Simulation summary

palmierite-type Ba3Nb2O8, Ce atom occupying a Nb lattice site (Ce_Nb), on 1 of 4 sublattice sites by r2SCAN meta-GGA → total spin magnetic moment of the cell 1 Bohr magnetons, maximum site-projected spin moment 0.236 Bohr magnetons
Sr2MoW3S12 (space group C2) by r2SCAN meta-GGA → ΔH_mix relative to SrW2S6 (C2/m) and SrMo2S6 (C2/m) -1.082 meV atom⁻¹
BaGaP2O8 (space group P-3), neutral Ga interstitial, 36-atom cell, from the pure elements by r2SCAN+D3(BJ)-ATM+SOC → formation energy E_f -6.74 eV
YScIn2N4 (010) surface (space group P2_1/m), slab thickness = 5.0 Å by HSE06 hybrid DFT → ionization potential 4.36 eV
TiPd9Al2 (space group P4/mmm), Li atom occupying a Pd lattice site (Li_Pd) (site 3 of 4), on 1 of 36 sublattice sites by SevenNet-0 (machine-learned potential) → energy of substitution -0.69 eV
ruthenium diboride (space group Pmmn), Si atom occupying a Ru lattice site (Si_Ru), on 1 of 8 sublattice sites by TM → DOS within ~0.4 eV of EF 0.257 states/eV per atom
MgScInS4 (space group Imma), Cr atom occupying a Sc lattice site (Cr_Sc), on 1 of 4 sublattice sites by r2SCAN meta-GGA → total spin magnetic moment of the cell 3 Bohr magnetons, maximum site-projected spin moment 2.895 Bohr magnetons
NaSr2Ta3O9 (space group P-3m1), neutral Sr antisite on the Ta site (Sr_Ta) (site 1 of 2), 45 atoms/cell by HSE06 hybrid DFT (remark: doubtful: the average over energy may be far from the value at the Fermi level itself, and can even change the other way) → DOS within ~0.4 eV of EF 0.117 states/eV per atom
AgS2 (space group Fmmm), ultrathin sheet, 3 layers thick by DFT-LDA → work function φ 5.50 eV
Li5NBr2 (010) surface (space group Immm), slab thickness = 14.9 Å by DFT (PBEsol) → computed band-gap energy 1.32 eV
KInTe2 (space group I4/mcm) by PET-OMat-S (machine-learned potential) → formation enthalpy -0.72 eV per atom
HfNi3Zn2 (10-10) surface (space group P-3m1), slab thickness = 3.6 Å by HSE06 hybrid DFT → DOS within ~0.2 eV of EF 0.301 states/eV per atom
CeSbTe, (001)-cut slab, approximately 9 Å thick by DFT (PBEsol) → DOS within ~0.2 eV of EF 3.239 states/eV per atom, spin polarization ratio near the Fermi energy 88.93 %, maximum site-projected spin moment 0.646 Bohr magnetons
Au2Al, (110) film, about 8 Å thick by r2SCAN meta-GGA (remark: doubtful) → work function φ 4.70 eV
Sn6AsTe3S2 (010) surface (space group C2/m), slab thickness = 19.1 Å by r2SCAN meta-GGA → DOS within ~0.2 eV of EF 0.297 states/eV per atom
ScGa3Al3N7 (space group R3m), Si atom occupying a Ga lattice site (Si_Ga) (site 1 of 3), 8.33% Si-doped by r2SCAN+D3(BJ) → computed maximum gap around the Fermi energy 1.731 eV, computed energy of the lowest unoccupied state relative to the highest occupied state 0.000 eV
AuAg (11-20) surface (space group P-6m2), slab thickness = 4.3 Å by r2SCAN+rVV10 (remark: doubtful: it includes the strain energy of another functional's geometry) → γ_surf 1.31 J/m^2
PdNi3GeSi (space group P3m1), (11-20) surface, 5.9 Å film by HSEsol → computed band-gap energy 0.00 eV
BaFeP (space group P4/nmm) by HSE06 hybrid DFT → computed band-gap energy 0.00 eV
NbSe2IBr (space group P-1), Cl atom occupying an I lattice site (Cl_I), on 1 of 6 sublattice sites by DFT (PBEsol) (remark: doubtful: it includes the strain energy of another functional's geometry) → energy of substitution -0.57 eV
chalcopyrite AgGaSe2 (space group I-42d), Cu substituting for Ga, 1 in 8 by PBEsol+D3(BJ) (remark: doubtful) → total spin magnetic moment of the cell 0.002 Bohr magnetons, maximum site-projected spin moment 0.000 Bohr magnetons
Ni5CuAl4 (110) surface (space group P4/mmm), slab thickness = 8.1 Å by r2SCAN meta-GGA → work function φ 4.81 eV
Ga3AlSeTe5 (space group Cm), Sb atom occupying a Se lattice site (Sb_Se), on 1 of 5 sublattice sites by DFT (PBEsol) → total spin magnetic moment of the cell 1 Bohr magnetons, maximum site-projected spin moment 0.288 Bohr magnetons
Ni7Sn (space group Fm-3m), neutral Ni vacancy (next to 12 Ni), 32-atom cell by PBEsol+DMFT → largest long-lived d-shell local moment in the paramagnetic state 0.320 Bohr magnetons, max. instantaneous d moment 1.048 Bohr magnetons